Simulation summary

Formula & Space group & System & Theory & Lowest zone-center optical phonon frequency (negative if imaginary) [1/cm] \\
\hline
Ga4TeSeS2 & P3m1 & -3.6% biaxial strain in the (0001) plane & PET-OMAD-S+D3(BJ) (machine-learned potential) & 26.23 \\
ZnSiN2 & P3m1 & +2.4% biaxial strain in the (0001) plane, other dimensions held & PBE & 167.5 \\